HgSiNBi (P3m1) was studied in PBE, where its lowest zone-center optical phonon frequency (negative if imaginary) equals 33.49 cm^-1.
Within PBE, ordered Mg0.25Cd0.75Te (Amm2) is found to have a lowest zone-center optical phonon frequency (negative if imaginary) of 26.77 cm^-1.
Within PET-OMAD-S (machine-learned potential), La2CrO6 (I-42m) is found to have a lowest zone-center optical phonon frequency (negative if imaginary) of -65.49 cm^-1.
A 2D slab of GeTe (-0.5% biaxial strain in its plane) was studied in SevenNet-0 (machine-learned potential), where its lowest zone-center optical phonon frequency (negative if imaginary) equals 51.55 cm^-1.
Within PET-OMat-S (machine-learned potential), a 2D slab of ordered PbS0.5Se0.5 is found to have a lowest zone-center optical phonon frequency (negative if imaginary) of 32.08 cm^-1.
K2Na2OI2 (I4/mmm) was studied in SevenNet-l3i5 (machine-learned potential), where its lowest zone-center optical phonon frequency (negative if imaginary) equals 11.90 cm^-1.
CaCNAs (R3m) was studied in MACE-MPA-0 (machine-learned potential), where its lowest zone-center optical phonon frequency (negative if imaginary) equals 115.2 cm^-1.
Within PBE, SrMnO3 (P63/mmc) is found to have a lowest zone-center optical phonon frequency (negative if imaginary) of -71.70 cm^-1.
CdZnS2 (P-4m2) (at 4.5 GPa) was studied in r2SCAN, where its lowest zone-center optical phonon frequency (negative if imaginary) equals 62.32 cm^-1, its orientationally averaged electronic relative permittivity εr,∞ equals 5.499 and its isotropically averaged refractive index n(λ → ∞) equals 2.345.
TiPdAgSi (F-43m) was studied in PET-MAD-S 1.6 (machine-learned potential), where its lowest zone-center optical phonon frequency (negative if imaginary) equals 148.8 cm^-1.
LiAgCl2 (R-3m) (+1.6% uniaxial strain along [1-100], other dimensions held) was studied in SevenNet-l3i5 (machine-learned potential), where its lowest zone-center optical phonon frequency (negative if imaginary) equals 59.35 cm^-1.
Within PET-MAD-S 1.6+D3(BJ) (machine-learned potential), Al3AsSb2 (P3m1) is found to have a lowest zone-center optical phonon frequency (negative if imaginary) of 47.00 cm^-1.
RuSi2 (Fm-3m) was studied in PBEsol, where its lowest zone-center optical phonon frequency (negative if imaginary) equals 264.5 cm^-1.
NaMgGaO3 (C2/c) was studied in PBEsol, where its lowest zone-center optical phonon frequency (negative if imaginary) equals -108.5 cm^-1.
Within PBE, ordered ZnS0.5Se0.5 (P3m1) (-1.5% uniaxial strain along [11-20]) is found to have a lowest zone-center optical phonon frequency (negative if imaginary) of 56.64 cm^-1.
TaNSe (P21/c) was studied in MACE-MPA-0 (machine-learned potential), where its lowest zone-center optical phonon frequency (negative if imaginary) equals 76.13 cm^-1.
Ti12Pb2TlSn (P-6m2) was studied in PBEsol, where its lowest zone-center optical phonon frequency (negative if imaginary) equals 66.50 cm^-1.
Within PBE, HfZr2SiO8 (I-4) is found to have a lowest zone-center optical phonon frequency (negative if imaginary) of 97.85 cm^-1, an orientationally averaged electronic relative permittivity εr,∞ of 4.880, an isotropically averaged refractive index n(λ → ∞) of 2.209 and an extraordinary minus ordinary refractive index of -0.070.
Within SevenNet-l3i5 (machine-learned potential), NaTl-type LiAl (-0.75% biaxial strain in the (001) plane) is found to have a lowest zone-center optical phonon frequency (negative if imaginary) of 229.2 cm^-1.
Within PBEsol, PbCl2-type YbH2 (+2% uniaxial strain along [100]) is found to have a lowest zone-center optical phonon frequency (negative if imaginary) of 71.75 cm^-1 and an orientationally averaged electronic relative permittivity εr,∞ of 4.760.
Within PBEsol, InSe (Pnnm) (on the lattice of InS) is found to have a lowest zone-center optical phonon frequency (negative if imaginary) of 30.43 cm^-1.
NiCuAl2 (P4/mmm) (+0.5% biaxial strain in the (100) plane) was studied in PBEsol, where its lowest zone-center optical phonon frequency (negative if imaginary) equals 149.9 cm^-1.
rock-salt ScN (Fm-3m) (-2% biaxial strain in the (001) plane) was studied in PBE, where its lowest zone-center optical phonon frequency (negative if imaginary) equals 237.2 cm^-1.
Within PET-MAD-S 1.6 (machine-learned potential), HfO2 (P42/nmc) (-3.6% biaxial strain in the (100) plane, other dimensions held) is found to have a lowest zone-center optical phonon frequency (negative if imaginary) of 112.5 cm^-1.